Calculated properties

Formula  Symmetry  System  Method  Remark  Result
zinc-blende SiC  -  Te at the C position, charge +1, 1 unpaired electron, no free-carrier scattering, 1e20 defects/cm³  HSE06 (partly with r2SCAN force constants) + T-matrix and Boltzmann transport  the same calculation in r2SCAN missed its lab check on dopants that give free carriers; the defect's scattering is probably a little low; leaves out scattering by the defect's spin or reorientation  mode-averaged phonon-defect scattering rate at 2 THz with only the interatomic force constants (IFCs) perturbed 0.082 ns⁻¹; mode-averaged phonon-defect scattering rate at 3 THz with only the interatomic force constants (IFCs) perturbed 0.49 ns⁻¹; mode-averaged phonon-defect scattering rate at 4 THz with only the interatomic force constants (IFCs) perturbed 2.0 ns⁻¹; mode-averaged phonon-defect scattering rate at 6 THz with only the interatomic force constants (IFCs) perturbed 24 ns⁻¹; mode-averaged phonon-defect scattering rate at 8 THz with only the interatomic force constants (IFCs) perturbed 180 ns⁻¹; mode-averaged phonon-defect scattering rate at 12 THz with only the interatomic force constants (IFCs) perturbed 94 ns⁻¹
monoclinic HfO2  -  F at the O position, threefold O site, charge +1, no free-carrier scattering, 1e20 defects/cm³  r2SCAN + T-matrix and Boltzmann transport  this method missed its lab check on dopants that give free carriers; the defect's scattering is probably a little low; the host's anharmonic force constants fit less well than usual  mode-averaged phonon-defect scattering rate at 1.5 THz with only the interatomic force constants (IFCs) perturbed 0.36 ns⁻¹; mode-averaged phonon-defect scattering rate at 2 THz with only the interatomic force constants (IFCs) perturbed 1.2 ns⁻¹; mode-averaged phonon-defect scattering rate at 3 THz with only the interatomic force constants (IFCs) perturbed 7.7 ns⁻¹; mode-averaged phonon-defect scattering rate at 4 THz with only the interatomic force constants (IFCs) perturbed 19 ns⁻¹; mode-averaged phonon-defect scattering rate at 6 THz with only the interatomic force constants (IFCs) perturbed 28 ns⁻¹; mode-averaged phonon-defect scattering rate at 8 THz with only the interatomic force constants (IFCs) perturbed 46 ns⁻¹
reaction ZnHI(g) + e⁻ → ZnH⁻(g) + I(g)  -  -  B2GP-PLYP-D3(BJ)//ωB97X-D3(BJ)  not checked against measurements  minimum energy thermochemically required for the reaction at 0 K 2.67 eV
an adlayer of atomic Ti on N/Ti-terminated TiN(100)  -  1.07 nm² cell  r2SCAN+rVV10//rev-vdW-DF2  not checked against measurements; lies above a mixture of thinner and denser layers in rev-vdW-DF2; may include the slab's own magnetism; the program warned about an electronic state  average formation energy per adsorbate at a coverage of 7.5 nm⁻², relative to bulk Ti 0.45 eV; average formation energy per adsorbate at a coverage of 13.0 nm⁻², relative to bulk Ti 0.14 eV
alpha-quartz GeO2  P3121  vacancy of O, in its lowest form at each charge  HSE06  not checked against measurements  (2+/0) thermodynamic transition level above the valence band edge 2.51 eV; rate of change with pressure of E_T − E_V for the (+2/0) level 26 meV/GPa; linear pressure coefficient of E_CBM − ε(+2/0) 30 meV/GPa
adsorbed BF + adsorbed H → adsorbed HF + adsorbed B over Mo(321)  -  -  RPBE//rev-vdW-DF2  not checked against measurements  reaction energy with each species adsorbed separately 1.64 eV
AlN  -  -  rev-vdW-DF2  -  maximum phonon frequency without LO-TO splitting 821 cm⁻¹; zero-point energy 0.095 eV atom⁻¹; vibrational contribution to the molar entropy at 298 K, per mole of formula units 21.0 J/(mol K)
MgF2 in its bulk form  P42/mnm  etch reaction MgF2(s) + 2 Hacac(g) → Mg(acac)2(g) + 2 HF(g)  r2SCAN+rVV10  -  energy of the overall reaction per atom removed 2.78 eV
MgO  Fm-3m  Cl on O's site next to a vacancy of O, in the lowest form on its migration path  r²SCAN  a rival form or path lies close; not checked against measurements  P_min (q = +3, E_F at VBM), lowest principal value of the elastic dipole tensor P_ij (P > 0 for expansion) 23.1 eV; median eigenvalue of P_ij for q = +3 and E_F = E_v (positive = lattice expansion) 23.7 eV; largest principal value of the elastic dipole tensor in charge state +3 with the Fermi level at the VBM (positive for lattice expansion) 26.9 eV
4-atom In cluster on α-SiO2(101) (cristobalite) with a surface F density of 4.9 nm⁻²  -  unreacted with the surface  rev-vdW-DF2  the same calculation in r2SCAN+rVV10 missed its lab check  energy of the heaped or upright form less the flat-lying form 0.08 eV
the aqueous equilibrium [ZrF4(H2O)4] + F⁻ ⇌ [ZrF5(H2O)]⁻ + 3 H2O  -  -  PBE0-D3(BJ)/SMD//B3LYP-D4 with no outer waters  the same calculation in ωB97M-V/SMD missed its lab check; the method's mean absolute error on like measurements is 8.8 log units  lg K for complex formation at 25 °C 24.6
pristine β-Si3N4(0001)  -  band of the skeletal bend at N bonded to two C and Hf (mixed with the skeletal bend at Hf bonded to four N and Si; one mode per cell) at the reacting site after the step Hf(NEtMe)4 → Hf(NEtMe)3* + NEtMe*, 1.5 nm² cell  r2SCAN+rVV10  such values missed their lab check in r2SCAN+rVV10; the product may have lower forms  ν̃_harm 416 cm⁻¹; harmonic frequency with H replaced by D 376 cm⁻¹
adsorbate-free Si(001)-(2×1) strained biaxially by +3.0% in the surface plane  -  reaction Si2H6(g) → SiH3* + SiH3* (dissociative adsorption; the two halves go to facing atoms of two dimer rows) at whichever two nearby dimer atoms give the lowest path (bare Si and bare Si), 2.51 nm² cell  HSE06-D3(BJ)//r2SCAN+rVV10  not checked against measurements; a bare dimer is flat rather than buckled in some state; its electronic state is in doubt; on this stretched face a flat dimer may be lower  pre-reaction adsorption energy, negative when bound -0.81 eV; overall reaction energy, from the separated reactants to the product -2.58 eV
InGaZnO4 (amorphous)  -  reaction Ga-O + HF → Ga-F + H-O of one molecule with one Ga-O bond, at one 1.89 Å bond picked for a low product, with the attacked Ga bonded to 5 O, and the leaving O to 2 Ga and 1 Zn at angles of 96° and 149° to the bond  rev-vdW-DF2 on r2SCAN+rVV10 geometries  the same calculation in r2SCAN+rVV10 missed its lab check on reaction energies; a learned potential made the glass; other bonds change too; the search is unsure in glasses with a metal; the molecule falls apart with no barrier; the attacked bond doesn't fully break  reaction energy relative to the gas-phase molecule and the pristine glass (negative = exothermic) -1.05 eV
two-atom system of uncharged Cl and Cd in free space  -  lowest electronic state found, relative to the separate atoms  scalar-relativistic ωB97M-V  not checked against measurements  interatomic potential energy U(r) at r = 1.3 Å 34.16 eV; interatomic potential energy U(r) at r = 1.4 Å 22.11 eV; interatomic potential energy U(r) at r = 1.5 Å 13.83 eV; interatomic potential energy U(r) at r = 1.6 Å 8.155 eV; interatomic potential energy U(r) at r = 1.8 Å 1.743 eV; interatomic potential energy U(r) at r = 2 Å -0.977 eV
a-HfO2/a-InGaZn4O7 stack  -  Hf atom (bonded to 5 O at 1.93 to 2.25 Å; 2.4 Å from the defect's centre; 0.5 Å into the amorphous HfO2 from the interface) at an O vacancy with added 2 H (charge +4; 1.2 Å into the amorphous InGaZn4O7 from the interface) in a stack  HSE06 ΔSCF  atoms' shifts narrowly missed their lab check; one small model of the interface; includes a wider rearrangement of the stack; the passivant doesn't stay bonded at the defect; the frozen core made Hf's shifts 21% too large in test molecules  Hf 4f binding energy shift with respect to the same atom without the defect 0.81 eV
amorphous Ga2O3  -  O atom (bonded to 3 Ga; 3.31 Å from the defect) at interstitial H (charge +1; as a hydroxyl; nearest metals Ga at 2.3 Å, Ga at 2.4 Å, Ga at 2.5 Å, Ga at 2.7 Å and Ga at 3.1 Å)  r²SCAN  not checked against measurements; a learned potential made the glass; without the cell's charged background, about 0.2 eV higher per unit of positive charge; with the core hole its sign may differ  initial-state contribution to the O 1s binding energy shift from the average over O atoms in the defect-free film -0.06 eV; initial-state oxygen 1s core-electron binding energy minus that of the same atom without the defect 0.10 eV
reaction Ir(acac)(CO)2(g) + 19/2 O3(g) → Ir(s) + 3 CO2(g) + 4 CO(g) + 19/2 O2(g) + 7/2 H2O(g)  -  acac: acetylacetonate  ωB97M(2) with measured sublimation enthalpies  the same calculation in ωB97M-V missed its lab check  enthalpy change of the reaction at 298 K -35.25 eV
gaseous tetraethoxozirconium (Zr(OEt)4)  -  C atom (bonded to 3 H and C; one of 4 alike), isolated molecule  PBEsol ΔSCF on r2SCAN+rVV10 geometries  its lab check passed, but lacked some of these elements  E_B(C 1s) (E_vac = 0, calibrated to one experimental line) 290.34 eV; C 1s XPS peak shift in binding energy, referenced to C with 4 bonded H neighbours in CH4 vapour -0.50 eV
a-InGaO (In:Ga = 1:2)  -  In atom (bonded to 5 O at 2.02 to 2.18 Å), defect-free, quenched sample 1  r2SCAN with semicore states  such values missed their lab check, which had only other elements; a learned potential made the glass  ¹¹⁵In C_Q 186 MHz
HF-induced Si–Si bond scission in the silicon model cluster Si(OH)3–SiH3 in the aqueous phase  -  6 further explicit waters, etchant at 1 mol/L, associative path  ωB97M-V/SMD//B3LYP-D4  this method missed its lab check  activation free energy at 25 °C (largest rise from the reactants or any earlier minimum) 71.1 kJ/mol; decadic logarithm of the Eyring–Polanyi rate per bond in s⁻¹ at 25 °C with etchant at 1 mol dm⁻³ 0.3; log10 of the dilute-limit bimolecular TST rate constant per bond in M⁻¹ s⁻¹ at 25 °C 0.3
amorphous In-Ga-Zn oxide (In:Ga:Zn = 1:3:2)  -  Ga atom (bonded to 4 O; 3.50 Å from the defect) at interstitial H (charge -1; as H on metal; nearest metals Zn at 1.6 Å, Ga at 1.8 Å, Zn at 2.8 Å, Zn at 2.9 Å and Ga at 2.9 Å)  r²SCAN  not checked against measurements; a learned potential made the glass; usually not the lowest form at this charge; without the cell's charged background, about 0.2 eV higher per unit of positive charge; with the core hole its sign may differ  initial-state contribution to the Ga 1s binding energy shift from the average over Ga atoms in the defect-free film 0.11 eV; initial-state gallium 1s core-electron binding energy minus that of the same atom without the defect -0.10 eV
near-interface N dangling bond back-bonded to three Ga atoms in Al2SiO5/GaN(0001)  -  1.1 Å into the GaN from interface 2, the N face, (000-1), of GaN against Al2SiO5, total charge +1, reaction: among the atoms of N-H + H on an anion, a step that breaks N-H, Al-O, O-H, O-Al, Al-O and Al-O and forms N-H, Al-O, O-Al, Al-O, O-Al and O-H  HISS  one path at one site in one model; a more direct path may be much lower; an end point may not be fully relaxed; more than one step, with one saddle converged; not checked against measurements  reverse barrier 2.75 eV
gaseous MoH⁻  -  quintet, anion of: molybdenum monohydride  PBE0-D3(BJ)//ωB97X-D3(BJ)  a ground state's spin is unsure  E_elec(S=3) − E_elec(S=2) -0.04 eV